Computed values

PET-OMat-S (machine-learned potential) gives Ni2Fe2Ir3 (Cmcm) a cell volume per atom of 13 Å^3/atom. vdW-DF-cx gives Ga4CuIr2Sr (11-20) (R-3m) (6.3 Å slab) an average DOS within approximately ±0.2 eV of the Fermi level of 0.553 states/eV per atom. HSE gives AlZn2MgCa (100) (I-4m2) (10.5 Å slab) (remark: doubtful: it includes the strain energy of another functional's geometry) a surface formation energy of 1.0 J/m². GGA-PBEsol predicts that the (11-20) surface of FeCo6Pd (P3m1) (5.0 Å film) has an average nearest-neighbor distance of 2.380 angstrom, a film thickness (nucleus to nucleus) of 4.282 angstrom and a minimum interatomic distance of 2.333 angstrom. GGA-PBEsol predicts that the (100) surface of Mo2CoNi (I4/mmm) (3.7 Å film) (remark: doubtful) has an average DOS within approximately ±0.2 eV of the Fermi level of 1.077 states/eV per atom. r²SCAN gives neutral tellurium on the tin site (Te_Sn) (next to 5 Se and 1 Te) in Sn3Ge3Se5Te (P1) (36-atom supercell) a mean radial shift ⟨Δr⟩ of the defect's first neighbours (negative if inward) of 0.098 angstrom and a maximum displacement of a host atom from its unrelaxed position of 0.430 angstrom. TM gives Nb2TaHfC4 (R3m) an average DOS within approximately ±0.2 eV of the Fermi level of 0.302 states/eV per atom. HSE predicts that a 2D slab of Si2Te3 has an average DOS within approximately ±0.4 eV of the Fermi level of 0.309 states/eV per atom. HSE predicts that RhLa2CaS5O (P1) (remark: doubtful: it includes the strain energy of another functional's geometry) has a formation energy of -1.9 eV atom⁻¹. optB88-vdW gives Y8O5N (C222) an average DOS within approximately ±0.4 eV of the Fermi level of 0.573 states/eV per atom. HSE gives Ga2Zn2Y (100) (I4/mmm) (6.1 Å slab) (remark: doubtful: it includes the strain energy of another functional's geometry) a surface formation energy of 1.1 J/m². HSE predicts that a neutral scandium monovacancy (V_Sc) (site 2 of 3) in Cu4Sc3Y (P4/mmm) (32-atom supercell) has an average DOS within approximately ±0.4 eV of the Fermi level of 0.581 states/eV per atom. GGA-PBEsol predicts that the (001) surface of CsAgSe4 (P212121) (13.9 Å film) has a surface formation energy of 0.1 J/m². r²SCAN gives MoMnFeAl (F-43m) an average DOS within approximately ±0.4 eV of the Fermi level of 0.473 states/eV per atom. rVV10 gives a 2D slab of MoTiSe4 (Cm) (1L) a cleaving energy of 0.5 J/m². MACE-MPA-0 (machine-learned potential) predicts that ordered Mo0.5W0.5PtPd (Pmm2) has a formation energy of -0.3 eV atom⁻¹.